{"formula": "Cu2O(100) with 5.6 bridging OH per nm² (a model of copper's native oxide)", "case": "reaction WF6 → WF5* + F* (with one of the surface's OH pulled off it and onto the W in the product's settled form, so that the unit has no bond to the surface), 1.43 nm² cell, gas at 10 Pa", "xc": "transition-state theory on rev-vdW-DF2//r2SCAN+rVV10", "remark": "this method missed its lab check on sticking probabilities; a lower path may exist; with estimated vibrations", "log10 of the rate constant of the reaction from the adsorbed state in s⁻¹ (250 °C)": 6.2}
{"formula": "fluorinated β-Ga2O3(010), θ(F) = 11.6 nm⁻²", "case": "ligand transfer F* + Al(CH3)3 → CH3* + AlF(CH3)2, which hands CH3 to a top Ga atom (originally bonded to 3 F and 2 O), cell area 1.37 nm²", "xc": "ωB97M-V//r2SCAN+rVV10", "remark": "not checked against measurements; the surface is metastable, as it has a lower form", "reaction energy (from the separated reactants to the separated products) [eV]": -1.11, "reaction energy (from the separated reactants to the adsorbed products, before desorption) [eV]": -2.85, "desorption energy of the gaseous product [eV]": 1.73}
{"formula": "InAs (F-43m) with Si on 3.12% of the In sites (5.6×10²⁰ cm⁻³)", "case": "periodic array of neutral dopants, at the undoped r2SCAN+rVV10 lattice, no spin-orbit coupling", "xc": "DFT-r2SCAN", "remark": "not checked against measurements", "band velocity relative to the undoped band's (corrected for the array's band folding, at the Fermi surface)": 0.96, "spectral weight kept by the unfolded band (at the Fermi surface) [%]": 78, "share of the band on Si (at the Fermi surface) [%]": 2.6, "share of the band on the replaced atom before doping (at the Fermi surface) [%]": 2.0}
{"formula": "Cl atom loss from gas-phase RhFCl⁻ to give RhF⁻", "xc": "ωB97M-V//ωB97X-D3(BJ)", "remark": "not checked against measurements; a ground state's spin is unsure", "dissociation energy at 0 K [eV]": 5.28}
{"formula": "As-doped 2H-MoSe2 (P63/mmc) with 1.56% of Se sites substituted (5.0×10²⁰ cm⁻³)", "case": "neutral dopants periodically arranged in the layered bulk, cell fixed to the undoped r2SCAN+rVV10 one, spin-orbit interaction omitted", "xc": "TASK on r2SCAN+rVV10 geometries", "remark": "the same calculation in HSE06 missed its lab check; the sampled k-points may miss some valleys", "optical effective mass of the holes [m_e]": 1.02, "unscreened plasma energy [eV]": 0.827}
{"formula": "gas-phase dissociative ionization e⁻ + HfMeF3 → HfF3 + CH3⁺ + 2 e⁻", "xc": "B2GP-PLYP-D3(BJ)//ωB97X-D3(BJ)", "remark": "not checked against measurements", "thermochemical threshold energy at 0 K [eV]": 13.18}
{"formula": "amorphous InGaZnO4 of low density (5.24 g/cm³)", "case": "O atom (bonded to 2 In and 3 Zn; to 2 In and 2 Zn without the defect; 3.80 Å from the defect) at an O vacancy (charge +2; the missing O was bonded to 1 In, 1 Ga and 2 Zn; nearest metals In at 2.3 Å, Zn at 2.4 Å, Zn at 2.5 Å, Ga at 2.8 Å and Zn at 3.4 Å)", "xc": "LAK on r2SCAN geometries", "remark": "such values missed their lab check; a learned potential made the glass", "quadrupole coupling C_Q of ¹⁷O [MHz]": -1.68}
{"formula": "GaYI", "sg": "P-3m1", "case": "relaxed using the r2SCAN functional", "xc": "r2SCAN + SOC + Boltzmann transport with a constant mean free path", "remark": "the same calculation in r2SCAN missed its lab check; without dispersion, so weakly bound layers or chains may lie too far apart; so anisotropic that a polycrystal's value can lie far from the mean", "ordinary weak-field Hall coefficient at 295 K (negative if electron-like) (field along a) [×10⁻¹⁰ m³/C]": 57.9, "ordinary weak-field Hall coefficient at 295 K (negative if electron-like) (field along c) [×10⁻¹⁰ m³/C]": -74.4, "ordinary weak-field Hall coefficient at 295 K (negative if electron-like) (averaged over directions) [×10⁻¹⁰ m³/C]": 13.8}
{"formula": "Si(100)-(2×1) with two Cl atoms per dimer, one at each end", "case": "surface Si atom (bonded to Cl and 2 Si, and to F of the adsorbate; 2.0 Å below the adsorbate-free surface's top heavy atom; one of 2 alike) beside reacted XeF2 (split into Xe (with no bond to the surface) and 2 × F (on Si)), adsorption density 0.85 nm⁻²", "xc": "PBEsol ΔSCF on r2SCAN+rVV10 geometries", "remark": "its lab check passed, but had no case like this; other products may be lower", "core-level Si 2p3/2 binding energy (from the vacuum level of the adsorbate-free surface, calibrated to one measured line) [eV]": 106.81, "core-level Si 2p3/2 binding-energy shift (relative to the substrate's own line) [eV]": 1.80}
{"formula": "N atom at the Σ3 twist boundary on the (110) plane of bcc Mo", "case": "site of lowest segregation energy, one solute atom per 0.84 nm²", "xc": "DFT-r2SCAN", "shortest N-Mo distance from the solute [Å]": 2.02, "Bader charge of the N solute [e]": -1.55, "Voronoi volume of the N solute [Å³]": 9.2}
{"formula": "(101) surface of α-cristobalite SiO2 with a single-silanol density of 4.9 nm⁻²", "case": "etch step (*O)3GeF + HF(g) + H2O(g) → (*O)2GeF2 + *OH + H2O(g) (HF breaking the Ge-O back bond, with H2O as the proton's relay; Ge in place of the reacting Si atom), in-plane cell area of 1.63 nm²", "xc": "HSE06-D3(BJ)//r2SCAN+rVV10", "remark": "r2SCAN+rVV10 missed its lab check on barriers; a barrierless path may exist; a higher saddle may lie on the way; a lower path may exist; the saddle covers only a later part of the step; the saddle covers only part of the step", "reverse barrier (from the adsorbed products) [eV]": 0.16}
{"formula": "pair of scandium atoms replacing aluminum at the 180-degree domain wall on (11-20) in wurtzite AlN", "case": "armchair IDB, q = 0, defect sites (0.333, 0.667, 0) and (-0.333, 0.333, -0.5) in the nonpolar reference cell, 1 complex per 107 Å² of boundary, IDB constrained to migrate as a flat plane", "xc": "LDA on r2SCAN+rVV10 geometries", "remark": "not checked against measurements", "highest overall climb for the wall to pass the defect (easier direction) [eV]": 2.078, "highest overall climb for the wall to pass the defect (harder direction) [eV]": 2.099, "barrier for the same area of wall without the defect [eV]": 1.946}
{"formula": "gas-phase reaction Nb(NEtMe)5 → NbH(NEtMe)4 + MeN=CHMe", "xc": "ωB97M-V//PBE0-D3(BJ)", "remark": "not checked against measurements", "reaction enthalpy at 298 K [kJ/mol]": 124.1, "Gibbs energy of reaction at 298 K and 1 bar [kJ/mol]": 61, "Gibbs energy of reaction at 500 K and 1 bar [kJ/mol]": 18, "Gibbs energy of reaction at 700 K and 1 bar [kJ/mol]": -23}
{"formula": "reaction HfN* → Hf* + N* on Hf/N-terminated HfN(100)", "xc": "optB88-vdW//rev-vdW-DF2", "remark": "this method puts whole depositions too far uphill; the program warned about an electronic state", "reaction energy (each species adsorbed separately) [eV]": 2.98}
{"formula": "diffusion of the pair of substitutional Cl and a vacancy on Ni sites along the Σ3 (111)[1-10] symmetric tilt grain boundary in CsCl-type NiAl", "xc": "DFT-PBEsol", "remark": "not checked against measurements", "segregation energy from the same defect in bulk NiAl (negative if bound) [eV]": -2.18}
{"formula": "one Pt atom on free-standing monolayer h-BN with a single B vacancy, at 6% biaxial tension", "xc": "RPBE on r2SCAN+rVV10 geometries", "remark": "not checked against measurements; leaving the opening costs more", "barrier to pass through the sheet from where it lands [eV]": 0.51}
{"formula": "tetragonal KNbO3(001) film (space group P4mm) between two short-circuited SrO-terminated SrNbO3(001) electrodes", "case": "17-cation-layer film, NbO2 termination, SrNbO3 (cubic perovskite) strained to the film lattice, abrupt monodomain model", "xc": "PBEsol on r2SCAN+rVV10 geometries", "remark": "the same calculation in HSE06 missed its lab check; sensitive to the k-mesh; carriers spilled into the film in r2SCAN+rVV10, so barriers and fields reflect a pinned band edge, not the interface; rough, as the potential in the film isn't linear", "electron barrier (interface that the polarization points away from) [eV]": -0.51, "electron barrier (interface that the polarization points toward) [eV]": -0.42, "hole barrier (interface that the polarization points away from) [eV]": 2.04, "hole barrier (interface that the polarization points toward) [eV]": 1.94}
{"formula": "HZO (HfZrO4)", "sg": "Pc", "case": "pair made of a substitutional carbon impurity at the oxygen site and a substitutional fluorine impurity at the oxygen site, orthorhombic (polar), alternating (001) atomic layers of Hf and Zr, defect charge -3, site 1 bond lengths O–Hf 2.12–2.24 Å (×2) and O–Zr 2.15–2.26 Å (×2), site 2 bond lengths O–Hf 2.04–2.13 Å (×2) and O–Zr 2.17 Å (×1)", "xc": "DFT-r2SCAN", "remark": "such values missed their lab check", "initial-state O 1s binding-energy shift from the perfect crystal (one atom 4.0 Å from the defect's centre) [eV]": -0.44, "initial-state O 1s binding-energy shift from the perfect crystal (one atom 4.1 Å from the defect's centre) [eV]": -0.57, "initial-state O 1s binding-energy shift from the perfect crystal (one atom 4.2 Å from the defect's centre) [eV]": -0.34, "initial-state O 1s binding-energy shift from the perfect crystal (one atom 4.3 Å from the defect's centre) [eV]": -0.63}
{"formula": "bare Cu(111) versus amorphous HfO2 with 6.7 OH per nm²", "case": "initial uptake of tetrakis(tert-butoxo)hafnium after the inhibitor butanethiol (100 Pa; a layer with a one-molecule gap in each cell wherever it stays), precursor at 10 Pa", "xc": "transition-state theory on rev-vdW-DF2//r2SCAN+rVV10 (no better than guessing on published processes)", "remark": "this method missed its lab check on sticking probabilities; first steps on ideal surfaces, not a film's selectivity; one patch of a glass that a learned potential made; this approach missed its lab check on selectivity; uptake on Cu(111) may be too high; uptake on HfO2 is rough", "log10 of the uptake rate on Cu(111) over that on HfO2 (150 °C)": -24.6, "log10 of the uptake rate on Cu(111) over that on HfO2 (250 °C)": -19.7}
{"formula": "amorphous Si3N4 with 4.3 NH2 and 4.3 NH per nm²", "case": "reaction N-H* + MoO2Cl2 → N-MoO2Cl* + HCl at a full inhibitor layer of trichloro(propyl)silane (bound by Si(nPr)Cl3 + H* → SiC3H7Cl2* + HCl; 2.6 per nm²), 1.16 nm² cell, gas at 10 Pa", "xc": "transition-state theory on optB88-vdW//r2SCAN+rVV10", "remark": "not checked against measurements; from a constrained structure, not a true saddle; its edge-sharing tetrahedra may be unusually reactive; one patch of a glass that a learned potential made; the products lie above the transition state; the slab has a lower form; with estimated vibrations", "log10 of the net rate per site in s⁻¹, ignoring competing reactions (250 °C)": -4.9, "log10 of the net rate per site in s⁻¹, ignoring competing reactions (400 °C)": -3.9, "log10 of the net rate per site in s⁻¹, ignoring competing reactions (550 °C)": -3.2}
{"formula": "HfCp2Me2 adsorbed on TiN(111), with a full layer of NH in the places of the next N", "case": "coverage 1.08 per nm², intact", "xc": "vdW-DF2", "remark": "not checked against measurements; an idealized termination", "adsorption energy (negative if bound) [eV]": -0.68}
{"formula": "decomposition of surface-bound SiCl3CH3 to surface-bound CH3 and SiCl3 on silicon-terminated tetragonal MoSi2(112)", "xc": "harmonic transition-state theory on RPBE//rev-vdW-DF2", "remark": "a lower path, on which other bonds change too, may exist; the reactant is unbound in this method, so this means little", "log10 of the forward rate constant in s⁻¹ (200 °C)": -8.5, "log10 of the forward rate constant in s⁻¹ (300 °C)": -5.0, "log10 of the forward rate constant in s⁻¹ (400 °C)": -2.4}
{"formula": "amorphous Ga-Zn oxide (Ga:Zn = 5:1)", "case": "O atom (neighbours Ga at 1.85 Å (which has 4 O), Ga at 1.86 Å (4 O), Ga at 1.92 Å (4 O); 2.78 Å from the defect) at an O vacancy holding one H (charge +1; as H on metal; the missing O was bonded to 2 Ga and 2 Zn; nearest metals Ga at 1.9 Å, Zn at 2.0 Å, Zn at 2.3 Å, Ga at 2.4 Å and Ga at 3.2 Å)", "xc": "LAK ΔSCF on r2SCAN geometries", "remark": "not checked against measurements; a learned potential made the glass; without the cell's charged background, about 0.2 eV higher per unit of positive charge", "core-level O 1s binding-energy shift (relative to its element's mean in the defect-free film) [eV]": 1.10}
{"formula": "m-hafnium dioxide", "case": "pair made of a substitutional carbon impurity at the oxygen site and hydrogen at an interstitial site, charge +3, at a 3-fold site of O, C1 symmetry, local vibrational mode: the 5th highest of 5, an asymmetric O-C-O stretch", "xc": "DFT-r2SCAN", "remark": "its lab check passed, but had no case like this", "isotope shift of the harmonic wavenumber (¹³C in place of ¹²C at the defect's C) [cm-1]": -21.6}